1. Fe4GaAl3 (space group Pmmm): PBEsol net moment 0.34 μB/atom